Relaxed structures from a DFT study of Sc(acac)3 adsorbed on Al/Sc-terminated Al3Sc(111) precovered with 15.3 Al per nm²

They can include metastable forms and reference structures, such as a clean host or a free molecule. Learned potentials proposed many of the starting structures, and made any amorphous part.

A slab (Al115C15H21O6Sc29), relaxed in rev-vdW-DF2 with the first 56 atoms held:
186
Lattice="15.3199 0 0 -7.66 13.2674 0 0 0 32.5" pbc="T T F"
Sc 0 0 6
Al 7.66 0 6
Al 2.736 0.948 6
Al 10.396 0.948 6
Sc 5.471 1.895 6
Al 13.131 1.895 6
Al 0.547 2.843 6
Al 8.207 2.843 6
Al 3.283 3.791 6
Sc 10.943 3.791 6
Al -1.641 4.738 6
Al 6.019 4.738 6
Sc 1.094 5.686 6
Al 8.754 5.686 6
Al -3.83 6.634 6
Al 3.83 6.634 6
Al -1.094 7.581 6
Sc 6.566 7.581 6
Al 1.641 8.529 6
Al 9.301 8.529 6
Sc -3.283 9.477 6
Al 4.377 9.477 6
Al -0.547 10.424 6
Al 7.113 10.424 6
Al -5.471 11.372 6
Sc 2.189 11.372 6
Al -2.736 12.32 6
Al 4.924 12.32 6
Al 6.019 0.316 8.364
Al 13.678 0.316 8.364
Al 1.094 1.264 8.364
Sc 8.754 1.264 8.364
Al 3.83 2.211 8.364
Al 11.49 2.211 8.364
Sc -1.094 3.159 8.364
Al 6.566 3.159 8.364
Al 1.641 4.107 8.364
Al 9.301 4.107 8.364
Sc 4.377 5.054 8.364
Al 12.037 5.054 8.364
Al -0.547 6.002 8.364
Al 7.113 6.002 8.364
Al 2.189 6.95 8.364
Sc 9.848 6.95 8.364
Al -2.736 7.897 8.364
Al 4.924 7.897 8.364
Sc 0 8.845 8.364
Al 7.66 8.845 8.364
Al -4.924 9.793 8.364
Al 2.736 9.793 8.364
Al -2.189 10.74 8.364
Sc 5.471 10.74 8.364
Al 0.547 11.688 8.364
Al 8.207 11.688 8.364
Sc -4.377 12.636 8.364
Al 3.283 12.636 8.364
Al 4.399 0.635 10.73
Al -0.517 1.585 10.723
Al 7.136 1.577 10.731
Al 9.845 2.511 10.73
Al 4.933 3.514 10.712
Al 12.61 3.453 10.727
Al 10.39 5.349 10.745
Al 5.458 6.34 10.726
Al 8.205 7.264 10.741
Al -4.394 8.175 10.723
Sc 3.271 8.229 10.74
Al -1.65 9.138 10.734
Al 5.994 9.198 10.734
Al 1.074 10.117 10.727
Al -3.826 11.05 10.741
Al 6.573 12.004 10.726
Al -5.975 12.952 10.717
Sc 12.047 0.635 10.751
Sc 2.22 2.537 10.754
Al 0.02 4.424 10.803
Sc 7.667 4.422 10.778
Al 2.719 5.398 10.789
Sc -2.199 6.279 10.761
Al 0.537 7.242 10.781
Sc 8.761 10.107 10.761
Al 3.823 11.071 10.753
Sc -1.1 12.009 10.786
Al 1.636 12.955 10.758
Sc 5.527 1.965 13.026
Sc 6.522 7.667 13.031
Sc -3.358 9.403 13.033
Sc -7.554 13.258 13.003
Al 2.827 0.957 13.123
Al 13.229 1.84 13.115
Sc 10.964 3.691 13.057
Al 3.341 3.87 13.132
Al 6.017 4.853 13.09
Al -1.18 7.541 13.114
Al 1.551 8.58 13.07
Al -0.647 10.38 13.119
Al 7.1 10.464 13.141
Sc 2.132 11.378 13.129
Al 10.411 0.897 13.154
Al 0.626 2.822 13.177
Al 8.231 2.859 13.201
Al 11.433 6.535 13.15
Al 9.268 8.479 13.171
Al 4.316 9.538 13.161
Al -5.428 11.376 13.175
Al 4.957 12.318 13.174
Al -0.045 13.263 13.218
Al -1.63 4.651 13.257
Sc 1.082 5.717 13.292
Al 8.735 5.68 13.289
Al 3.813 6.702 13.262
Al -2.734 12.313 13.296
Al 5.386 3.772 15.431
Al 14.116 0.561 15.532
Al 1.548 0.999 15.535
Al 6.621 6.229 15.537
Al -3.198 7.578 15.543
Al 2.273 7.731 15.491
Al 7.554 9.026 15.522
Al 0.565 10.204 15.5
Al 8.365 11.675 15.544
Al 4.249 1.319 15.561
Al 7.197 1.776 15.579
Al 9.968 2.172 15.59
Al 12.562 2.797 15.556
Al 4.922 8.346 15.56
Al -5.057 9.563 15.571
Al -2.141 10.065 15.572
Al 1.232 12.852 15.625
Al 3.866 13.107 15.622
Al 2.615 3.631 15.721
Al 11.042 5.028 15.652
Al -0.457 7.723 15.693
Al 5.73 11.114 15.659
Al -0.047 3.176 15.835
Al -4.199 12.03 15.807
Al 8.405 4.289 15.862
Al 9.248 6.998 15.859
Al -1.614 5.334 15.989
Al -1.483 12.614 15.952
Al 3.147 10.434 16.102
Al 4.045 5.88 16.51
Al 1.079 5.628 16.661
O 3.015 10.253 18.017
H 2.818 12.952 18.312
O 3.946 6.062 18.388
Sc 2.788 8.04 18.442
H 4.846 3.535 18.471
H 6.226 4.636 18.527
O 1.214 6.181 18.47
H 7.452 9.482 18.724
H -1.531 10.052 18.742
O 4.857 8.487 18.847
O 0.876 8.898 18.793
H -0.479 4.128 18.878
C 3.547 11.049 18.954
C 5.359 4.276 19.112
C 2.809 12.315 19.217
C 0.22 6.093 19.348
C 4.448 5.414 19.423
C -0.182 8.543 19.403
C 5.427 9.504 19.351
H 1.75 12.085 19.419
C 4.733 10.731 19.576
C 6.886 9.388 19.672
C -1.176 9.63 19.7
C -0.153 4.707 19.763
C -0.461 7.205 19.799
H 5.72 3.778 20.019
H 7.109 8.393 20.083
H 3.242 12.877 20.054
H 0.734 4.192 20.166
H -0.677 10.448 20.241
H 5.186 11.476 20.231
H -2.041 9.273 20.272
H -1.32 7.038 20.449
O 2.742 7.637 20.443
H 7.232 10.176 20.353
H -0.958 4.702 20.508
C 4.162 5.751 20.744
C 3.353 6.808 21.207
H 4.631 5.127 21.504
C 3.157 7.015 22.684
H 2.084 6.941 22.923
H 3.472 8.035 22.954
H 3.713 6.291 23.29

A slab (Al115C15H21O6Sc29), relaxed in rev-vdW-DF2 with the first 56 atoms held:
186
Lattice="15.3199 0 0 -7.66 13.2674 0 0 0 32.5" pbc="T T F"
Sc 0 0 6
Al 7.66 0 6
Al 2.736 0.948 6
Al 10.396 0.948 6
Sc 5.471 1.895 6
Al 13.131 1.895 6
Al 0.547 2.843 6
Al 8.207 2.843 6
Al 3.283 3.791 6
Sc 10.943 3.791 6
Al -1.641 4.738 6
Al 6.019 4.738 6
Sc 1.094 5.686 6
Al 8.754 5.686 6
Al -3.83 6.634 6
Al 3.83 6.634 6
Al -1.094 7.581 6
Sc 6.566 7.581 6
Al 1.641 8.529 6
Al 9.301 8.529 6
Sc -3.283 9.477 6
Al 4.377 9.477 6
Al -0.547 10.424 6
Al 7.113 10.424 6
Al -5.471 11.372 6
Sc 2.189 11.372 6
Al -2.736 12.32 6
Al 4.924 12.32 6
Al 6.019 0.316 8.364
Al 13.678 0.316 8.364
Al 1.094 1.264 8.364
Sc 8.754 1.264 8.364
Al 3.83 2.211 8.364
Al 11.49 2.211 8.364
Sc -1.094 3.159 8.364
Al 6.566 3.159 8.364
Al 1.641 4.107 8.364
Al 9.301 4.107 8.364
Sc 4.377 5.054 8.364
Al 12.037 5.054 8.364
Al -0.547 6.002 8.364
Al 7.113 6.002 8.364
Al 2.189 6.95 8.364
Sc 9.848 6.95 8.364
Al -2.736 7.897 8.364
Al 4.924 7.897 8.364
Sc 0 8.845 8.364
Al 7.66 8.845 8.364
Al -4.924 9.793 8.364
Al 2.736 9.793 8.364
Al -2.189 10.74 8.364
Sc 5.471 10.74 8.364
Al 0.547 11.688 8.364
Al 8.207 11.688 8.364
Sc -4.377 12.636 8.364
Al 3.283 12.636 8.364
Al 4.379 0.617 10.725
Sc 12.039 0.639 10.742
Al 7.14 1.567 10.729
Al 9.838 2.517 10.72
Al 4.934 3.49 10.737
Al 12.603 3.474 10.729
Sc 7.662 4.431 10.737
Al 10.383 5.386 10.728
Sc -2.197 6.306 10.711
Al 8.212 7.27 10.75
Al -4.388 8.211 10.742
Sc 8.749 10.111 10.74
Al -3.834 11.062 10.744
Al 6.55 11.998 10.749
Al -6.004 12.954 10.749
Al -0.545 1.606 10.756
Sc 2.196 2.522 10.754
Al 0.014 4.43 10.783
Al 2.735 5.365 10.794
Al 5.47 6.309 10.75
Al 0.546 7.259 10.791
Sc 3.288 8.198 10.764
Al -1.628 9.148 10.75
Al 6.008 9.173 10.757
Al 1.101 10.101 10.763
Al 3.823 11.055 10.764
Sc -1.084 11.979 10.766
Al 1.645 12.947 10.771
Sc -0.006 0.024 13.044
Sc 5.515 1.883 13.025
Sc 10.938 3.786 13.002
Al 7.683 0.027 13.144
Al 8.236 2.851 13.127
Al 3.324 3.722 13.123
Al -1.658 4.726 13.15
Al 11.459 6.633 13.14
Al -1.155 7.548 13.069
Sc 6.57 7.586 13.087
Al 1.63 8.538 13.1
Sc -3.301 9.5 13.085
Al -2.774 12.346 13.144
Al 10.381 0.948 13.189
Al 2.749 0.95 13.211
Al 13.12 1.899 13.168
Al 0.539 2.844 13.233
Al 6.017 4.729 13.227
Al 8.741 5.676 13.192
Al 9.298 8.527 13.18
Al 4.368 9.495 13.187
Al 7.123 10.45 13.158
Al -5.492 11.393 13.168
Sc 2.156 11.368 13.199
Al 4.922 12.318 13.157
Sc 1.118 5.682 13.299
Al 3.888 6.615 13.25
Al -0.579 10.44 13.29
Al -0.057 8.642 15.322
Al 6.019 0.329 15.407
Al 6.739 3.06 15.497
Al 9.286 4.077 15.502
Al 3.154 4.812 15.532
Al 11.871 5.098 15.495
Al -0.885 6.015 15.533
Al 2.301 7.34 15.513
Al -2.903 7.868 15.482
Al 5.093 8.144 15.54
Al -5.02 9.834 15.498
Al 3.377 12.764 15.527
Al 13.674 0.384 15.556
Al 1.048 1.422 15.632
Al 3.952 2.221 15.603
Al 11.432 2.22 15.556
Al 7.741 8.897 15.557
Al -2.45 10.943 15.59
Al 5.674 10.884 15.608
Al 8.249 11.774 15.582
Al 8.785 1.196 15.731
Al -1.331 3.176 15.666
Al 6.979 5.955 15.663
Al 9.67 6.897 15.727
Al -4.51 12.8 15.71
Al 3.047 10.02 15.823
Al 0.402 11.703 15.779
Al 0.868 4.388 16.659
Al 5.179 4.211 17.255
O -0.133 10.663 17.314
Al 4.165 6.57 17.44
C -1.603 10.727 17.516
Al 0.852 6.838 17.75
O 2.796 10.068 17.698
C -2.224 9.501 18.075
H 5.117 11.594 18.118
H -1.49 12.847 18.05
H -3.296 9.619 18.259
O -0.349 8.108 18.379
C -1.692 8.31 18.446
C -1.914 11.907 18.44
H -2.313 6.252 18.467
H -3.003 12.044 18.538
C 3.793 9.982 18.673
O 1.933 7.745 18.92
Sc 1.041 9.711 18.851
C -2.467 7.181 19.046
C 4.504 11.261 18.976
H -3.543 7.399 19.066
C 3.346 7.508 19.124
H 3.776 12.065 19.168
C 4.038 8.809 19.307
H -1.502 11.734 19.451
O 1.351 11.672 19.53
H 8.363 0.988 19.729
H 5.165 11.146 19.845
H 4.849 8.826 20.043
H -2.113 6.99 20.073
H 3.002 5.644 20.192
H 10.007 0.71 20.31
C 3.496 6.614 20.353
C 8.947 0.535 20.548
H 4.557 6.416 20.566
C 1.011 12.325 20.576
O 0.3 9.541 20.779
H 3.039 7.096 21.237
H 8.692 1.032 21.491
C 0.066 10.365 21.736
C 0.388 11.729 21.687
H 0.138 12.354 22.542
H -1.567 9.341 22.65
C -0.603 9.78 22.948
H 0.014 8.957 23.34
H -0.769 10.522 23.738

A slab (Al115C15H21O6Sc29), relaxed in rev-vdW-DF2 with the first 56 atoms held:
186
Lattice="15.3199 0 0 -7.66 13.2674 0 0 0 32.5" pbc="T T F"
Sc 0 0 6
Al 7.66 0 6
Al 2.736 0.948 6
Al 10.396 0.948 6
Sc 5.471 1.895 6
Al 13.131 1.895 6
Al 0.547 2.843 6
Al 8.207 2.843 6
Al 3.283 3.791 6
Sc 10.943 3.791 6
Al -1.641 4.738 6
Al 6.019 4.738 6
Sc 1.094 5.686 6
Al 8.754 5.686 6
Al -3.83 6.634 6
Al 3.83 6.634 6
Al -1.094 7.581 6
Sc 6.566 7.581 6
Al 1.641 8.529 6
Al 9.301 8.529 6
Sc -3.283 9.477 6
Al 4.377 9.477 6
Al -0.547 10.424 6
Al 7.113 10.424 6
Al -5.471 11.372 6
Sc 2.189 11.372 6
Al -2.736 12.32 6
Al 4.924 12.32 6
Al 6.019 0.316 8.364
Al 13.678 0.316 8.364
Al 1.094 1.264 8.364
Sc 8.754 1.264 8.364
Al 3.83 2.211 8.364
Al 11.49 2.211 8.364
Sc -1.094 3.159 8.364
Al 6.566 3.159 8.364
Al 1.641 4.107 8.364
Al 9.301 4.107 8.364
Sc 4.377 5.054 8.364
Al 12.037 5.054 8.364
Al -0.547 6.002 8.364
Al 7.113 6.002 8.364
Al 2.189 6.95 8.364
Sc 9.848 6.95 8.364
Al -2.736 7.897 8.364
Al 4.924 7.897 8.364
Sc 0 8.845 8.364
Al 7.66 8.845 8.364
Al -4.924 9.793 8.364
Al 2.736 9.793 8.364
Al -2.189 10.74 8.364
Sc 5.471 10.74 8.364
Al 0.547 11.688 8.364
Al 8.207 11.688 8.364
Sc -4.377 12.636 8.364
Al 3.283 12.636 8.364
Al 4.394 0.635 10.745
Al -0.534 1.599 10.722
Al 4.929 3.485 10.741
Al 5.46 6.32 10.706
Al 8.221 7.256 10.71
Al -4.383 8.182 10.704
Sc 3.276 8.225 10.728
Al -1.639 9.14 10.722
Al 6.01 9.186 10.698
Sc 8.759 10.108 10.737
Al -3.83 11.061 10.715
Al 6.561 12.005 10.716
Al -5.989 12.958 10.714
Sc 12.037 0.637 10.756
Al 7.129 1.576 10.759
Sc 2.207 2.539 10.769
Al 9.851 2.522 10.763
Al 12.61 3.468 10.765
Al 0.023 4.435 10.809
Sc 7.662 4.419 10.751
Al 10.407 5.349 10.756
Al 2.726 5.38 10.792
Sc -2.176 6.301 10.765
Al 0.547 7.249 10.796
Al 1.083 10.104 10.754
Al 3.81 11.072 10.754
Sc -1.09 11.995 10.775
Al 1.635 12.961 10.766
Sc 6.568 7.632 12.95
Sc -3.346 9.436 12.978
Sc -7.612 13.261 12.983
Sc 5.518 1.928 13.105
Al 13.202 1.862 13.122
Sc 10.968 3.739 13.137
Al 6.019 4.814 13.097
Al 11.468 6.597 13.139
Al 3.868 6.683 13.091
Al 9.28 8.494 13.115
Al 1.635 8.567 13.128
Al 4.373 9.518 13.135
Al 7.105 10.443 13.135
Al -5.463 11.391 13.135
Sc 2.123 11.399 13.134
Al 7.633 0.021 13.204
Al 2.777 0.935 13.169
Al 10.395 0.921 13.226
Al 0.583 2.811 13.193
Al 8.236 2.874 13.193
Al 3.354 3.825 13.224
Al 8.748 5.708 13.193
Al -1.107 7.614 13.238
Al -0.617 10.371 13.176
Al -2.762 12.296 13.184
Al 4.942 12.308 13.173
Al -1.645 4.68 13.272
Sc 1.108 5.692 13.309
Al 13.817 0.267 15.438
Al 6.974 6.098 15.438
Al 5.019 8.096 15.438
Al -5.079 9.764 15.435
Al 1.229 1.12 15.479
Al -3.108 7.899 15.475
Al 7.623 8.897 15.49
Al 3.036 9.894 15.502
Al -2.382 10.556 15.479
Al 8.221 11.661 15.498
Al 3.974 1.629 15.59
Al 12.537 2.626 15.625
Al 5.181 4.035 15.582
Al 11.726 5.227 15.57
Al 3.602 12.621 15.612
Al -1.721 13.138 15.63
Al 7.228 2.269 15.673
Al 9.074 4.458 15.655
Al 3.33 6.111 15.675
Al -1.003 6.171 15.672
Al 1.206 7.813 15.681
Al 0.416 10.575 15.687
Al 10.031 2.034 15.796
Al -0.293 3.524 15.791
Al 9.621 7.087 15.774
Al 5.638 10.801 15.778
Al -4.464 12.355 15.801
Al 0.959 13.1 15.829
Al 2.361 3.637 15.859
Al -1.047 8.685 16.903
Al 1.118 5.553 17.155
H -3.493 9.962 18.27
H 3.705 4.612 18.504
H 12.958 3.495 18.591
H 2.462 11.014 18.559
O -1.426 8.332 18.7
C -2.759 8.005 18.814
O 1.602 6.17 18.906
H 11.072 6.508 18.934
C -3.17 6.685 18.947
H 11.338 4.149 18.981
H -4.726 8.862 18.961
C -3.672 9.164 19.012
H 4.091 10.385 18.974
C -2.343 5.56 19.147
C 2.899 6.522 19.085
C 3.303 7.845 19.151
H 4.378 8.026 19.178
C 2.456 8.977 19.217
C 3.028 10.362 19.245
C 12.401 4.182 19.251
C 3.846 5.388 19.276
H 4.891 5.722 19.264
O -1.062 5.659 19.358
O 1.176 8.885 19.354
Sc 0.019 7.291 19.957
H -3.469 9.601 20.008
H 3.628 4.91 20.248
H 12.532 3.806 20.281
H 2.901 10.783 20.258
O -1.279 7.898 21.465
O 1.188 6.804 21.612
C -1.23 7.89 22.747
C 1.025 6.895 22.88
H -3.329 7.859 23.135
H -2.609 9.473 23.137
H 3.083 6.945 23.447
H 2.348 5.338 23.502
C -0.132 7.415 23.481
C -2.444 8.431 23.451
C 2.167 6.401 23.725
H -2.353 8.391 24.542
H -0.181 7.45 24.568
H 1.982 6.52 24.798

A slab (Al115C15H21O6Sc29), relaxed in rev-vdW-DF2 with the first 56 atoms held:
186
Lattice="15.3199 0 0 -7.66 13.2674 0 0 0 32.5" pbc="T T F"
Sc 0 0 6
Al 7.66 0 6
Al 2.736 0.948 6
Al 10.396 0.948 6
Sc 5.471 1.895 6
Al 13.131 1.895 6
Al 0.547 2.843 6
Al 8.207 2.843 6
Al 3.283 3.791 6
Sc 10.943 3.791 6
Al -1.641 4.738 6
Al 6.019 4.738 6
Sc 1.094 5.686 6
Al 8.754 5.686 6
Al -3.83 6.634 6
Al 3.83 6.634 6
Al -1.094 7.581 6
Sc 6.566 7.581 6
Al 1.641 8.529 6
Al 9.301 8.529 6
Sc -3.283 9.477 6
Al 4.377 9.477 6
Al -0.547 10.424 6
Al 7.113 10.424 6
Al -5.471 11.372 6
Sc 2.189 11.372 6
Al -2.736 12.32 6
Al 4.924 12.32 6
Al 6.019 0.316 8.364
Al 13.678 0.316 8.364
Al 1.094 1.264 8.364
Sc 8.754 1.264 8.364
Al 3.83 2.211 8.364
Al 11.49 2.211 8.364
Sc -1.094 3.159 8.364
Al 6.566 3.159 8.364
Al 1.641 4.107 8.364
Al 9.301 4.107 8.364
Sc 4.377 5.054 8.364
Al 12.037 5.054 8.364
Al -0.547 6.002 8.364
Al 7.113 6.002 8.364
Al 2.189 6.95 8.364
Sc 9.848 6.95 8.364
Al -2.736 7.897 8.364
Al 4.924 7.897 8.364
Sc 0 8.845 8.364
Al 7.66 8.845 8.364
Al -4.924 9.793 8.364
Al 2.736 9.793 8.364
Al -2.189 10.74 8.364
Sc 5.471 10.74 8.364
Al 0.547 11.688 8.364
Al 8.207 11.688 8.364
Sc -4.377 12.636 8.364
Al 3.283 12.636 8.364
Al 4.397 0.633 10.735
Al -0.526 1.573 10.734
Al 7.132 1.583 10.722
Al 9.845 2.518 10.723
Al 4.941 3.508 10.719
Al 12.63 3.453 10.73
Al 10.395 5.36 10.728
Al 5.465 6.348 10.737
Al 8.21 7.268 10.749
Al -4.385 8.185 10.721
Al -1.641 9.122 10.738
Al 6 9.19 10.722
Al 1.053 10.067 10.72
Al -3.826 11.058 10.744
Al 3.814 11.068 10.713
Al 6.563 12.006 10.746
Al -5.985 12.959 10.742
Al 1.631 12.97 10.709
Sc 12.034 0.632 10.779
Sc 2.224 2.544 10.752
Al 0.015 4.42 10.788
Sc 7.665 4.427 10.78
Al 2.738 5.391 10.784
Sc -2.186 6.285 10.767
Al 0.538 7.243 10.796
Sc 3.253 8.231 10.754
Sc 8.757 10.115 10.768
Sc -1.092 12.003 10.766
Sc 5.546 1.954 13.027
Sc 10.976 3.736 13.015
Sc -3.322 9.398 13.029
Sc 2.086 11.387 12.984
Al 2.833 0.956 13.148
Al 13.196 1.856 13.149
Al 0.624 2.784 13.098
Al 6.038 4.854 13.139
Al 11.458 6.561 13.133
Sc 6.548 7.692 13.053
Al 4.309 9.567 13.075
Al -0.62 10.368 13.084
Sc -7.591 13.239 13.076
Al 7.626 0.016 13.17
Al 10.407 0.922 13.193
Al 8.241 2.888 13.191
Al 3.38 3.827 13.176
Sc 1.127 5.636 13.246
Al 3.828 6.723 13.185
Al 9.286 8.502 13.165
Al 7.092 10.47 13.16
Al -5.41 11.373 13.195
Al 4.879 12.338 13.232
Al -1.643 4.737 13.284
Al 8.754 5.69 13.272
Al -1.081 7.549 13.281
Al 1.599 8.525 13.3
Al -2.719 12.309 13.254
Al 9.952 2.407 15.534
Al 12.568 3.059 15.52
Al -0.071 3.618 15.506
Al 5.313 3.861 15.535
Al -3.076 7.655 15.492
Al 4.867 8.561 15.481
Al -2.05 10.169 15.486
Al 0.699 10.393 15.451
Al 3.399 10.854 15.457
Al 1.452 13.007 15.528
Al 14.267 0.952 15.6
Al 1.585 1.143 15.576
Al 4.29 1.389 15.588
Al 7.219 1.897 15.579
Al 10.945 5.177 15.566
Al 6.4 6.333 15.621
Al 7.495 9.19 15.617
Al -5.008 9.584 15.555
Al -6.732 11.769 15.621
Al 5.973 11.55 15.675
Al 2.595 3.681 15.829
Al 3.585 6.188 15.837
Al 9.07 7.077 15.772
Al -4.033 12.073 15.841
Al -1.323 12.713 15.83
Al 11.706 0.29 15.939
Al 8.259 4.427 15.911
Al -0.491 8.134 16.446
Al -1.791 5.487 16.473
Al 1.042 5.853 16.638
Al 2.358 8.537 16.674
H 4.505 10.525 18.062
O -0.544 8.307 18.311
C -1.051 5.432 18.448
O 0.399 5.715 18.386
H -0.706 3.287 18.466
H 5.011 8.881 18.47
H 4.361 4.426 18.579
O 2.362 8.841 18.597
H -2.885 9.534 18.902
C 4.555 9.792 18.893
H 13.029 3.78 19.11
C -1.224 4.052 19.065
C -1.609 7.835 19.06
C -1.791 6.494 19.178
C 3.19 9.502 19.4
C 4.511 4.756 19.624
H 5.282 5.541 19.595
O 2.86 6.449 19.625
Sc 0.975 7.344 19.569
C -2.445 8.898 19.69
H 5.201 10.201 19.679
H -2.629 6.16 19.798
H -0.809 4.021 20.088
C 3.22 5.325 20.134
H 4.864 3.901 20.213
H -3.258 8.463 20.287
H -1.828 9.546 20.331
C 2.805 9.973 20.649
O 0.66 8.989 20.85
C 2.478 4.642 21.111
H 3.536 10.588 21.172
O 0.714 6.22 21.296
C 1.536 9.817 21.257
H 2.88 3.708 21.5
C 1.296 5.143 21.679
H 0.326 11.316 22.161
C 1.167 10.663 22.443
H -0.4 4.194 22.572
C 0.645 4.422 22.829
H 1.997 11.287 22.794
H 1.168 3.496 23.095
H 0.811 10.017 23.259
H 0.619 5.091 23.703

A slab (Al115Sc28), relaxed in rev-vdW-DF2 with the first 56 atoms held:
143
Lattice="15.3199 0 0 -7.66 13.2674 0 0 0 32.5" pbc="T T F"
Sc 0 0 6
Al 7.66 0 6
Al 2.736 0.948 6
Al 10.396 0.948 6
Sc 5.471 1.895 6
Al 13.131 1.895 6
Al 0.547 2.843 6
Al 8.207 2.843 6
Al 3.283 3.791 6
Sc 10.943 3.791 6
Al -1.641 4.738 6
Al 6.019 4.738 6
Sc 1.094 5.686 6
Al 8.754 5.686 6
Al -3.83 6.634 6
Al 3.83 6.634 6
Al -1.094 7.581 6
Sc 6.566 7.581 6
Al 1.641 8.529 6
Al 9.301 8.529 6
Sc -3.283 9.477 6
Al 4.377 9.477 6
Al -0.547 10.424 6
Al 7.113 10.424 6
Al -5.471 11.372 6
Sc 2.189 11.372 6
Al -2.736 12.32 6
Al 4.924 12.32 6
Al 6.019 0.316 8.364
Al 13.678 0.316 8.364
Al 1.094 1.264 8.364
Sc 8.754 1.264 8.364
Al 3.83 2.211 8.364
Al 11.49 2.211 8.364
Sc -1.094 3.159 8.364
Al 6.566 3.159 8.364
Al 1.641 4.107 8.364
Al 9.301 4.107 8.364
Sc 4.377 5.054 8.364
Al 12.037 5.054 8.364
Al -0.547 6.002 8.364
Al 7.113 6.002 8.364
Al 2.189 6.95 8.364
Sc 9.848 6.95 8.364
Al -2.736 7.897 8.364
Al 4.924 7.897 8.364
Sc 0 8.845 8.364
Al 7.66 8.845 8.364
Al -4.924 9.793 8.364
Al 2.736 9.793 8.364
Al -2.189 10.74 8.364
Sc 5.471 10.74 8.364
Al 0.547 11.688 8.364
Al 8.207 11.688 8.364
Sc -4.377 12.636 8.364
Al 3.283 12.636 8.364
Al 4.401 0.634 10.731
Al -0.514 1.581 10.732
Al 7.134 1.581 10.726
Al 9.847 2.51 10.723
Al 12.623 3.448 10.719
Al 4.932 3.519 10.72
Al 10.391 5.354 10.733
Sc -2.195 6.282 10.747
Al 5.46 6.342 10.732
Al 8.206 7.266 10.745
Al -4.392 8.18 10.723
Sc 3.259 8.238 10.747
Al -1.655 9.135 10.736
Al 6.001 9.193 10.723
Al 1.058 10.091 10.719
Al -3.825 11.054 10.745
Al 3.821 11.071 10.734
Al 6.571 12.007 10.744
Al -5.976 12.954 10.725
Al 1.634 12.964 10.724
Sc 12.042 0.627 10.778
Sc 2.227 2.537 10.75
Al 0.03 4.426 10.797
Sc 7.668 4.426 10.78
Al 2.72 5.393 10.798
Al 0.537 7.242 10.799
Sc 8.758 10.11 10.771
Sc -1.094 12.005 10.782
Sc 5.537 1.973 13.021
Sc 10.982 3.701 13.02
Sc 6.53 7.677 13.034
Sc -3.347 9.403 13.039
Sc 2.094 11.39 13.02
Sc -7.552 13.251 13.034
Al 2.842 0.963 13.126
Al 13.228 1.837 13.133
Al 0.632 2.813 13.143
Al 6.024 4.846 13.127
Al 11.452 6.54 13.124
Al 3.814 6.721 13.134
Al -1.161 7.531 13.148
Al 4.314 9.562 13.128
Al -0.639 10.369 13.131
Al 7.616 0.011 13.198
Al 10.413 0.903 13.19
Al 8.242 2.881 13.195
Al 3.351 3.849 13.208
Al -1.621 4.652 13.185
Al 9.275 8.479 13.172
Al 1.563 8.559 13.2
Al 7.087 10.472 13.175
Al -5.413 11.377 13.177
Al 8.746 5.678 13.295
Al -2.716 12.32 13.283
Al 4.921 12.333 13.285
Sc 1.093 5.688 13.351
Al 1.61 0.986 15.535
Al 12.613 2.912 15.536
Al 5.412 3.766 15.532
Al -3.197 7.588 15.526
Al 4.891 8.447 15.525
Al 0.595 10.38 15.545
Al 14.222 0.696 15.572
Al 4.342 1.28 15.577
Al 7.236 1.783 15.556
Al 9.986 2.314 15.562
Al 10.996 5.082 15.57
Al 6.518 6.268 15.571
Al 7.521 9.065 15.569
Al -5.053 9.555 15.565
Al -2.119 10.068 15.591
Al 3.287 10.669 15.564
Al 8.469 11.684 15.568
Al 1.4 12.946 15.555
Al 3.72 5.939 15.745
Al 0.026 3.263 15.77
Al 9.168 7.011 15.83
Al -0.453 7.835 15.792
Al 5.862 11.289 15.821
Al -4.097 12.004 15.807
Al 11.652 0.095 15.889
Al 2.683 3.487 15.935
Al 8.317 4.334 15.903
Al -1.559 5.41 15.879
Al 2.195 8.124 15.901
Al -1.342 12.596 15.905
Al 1.101 5.679 16.541
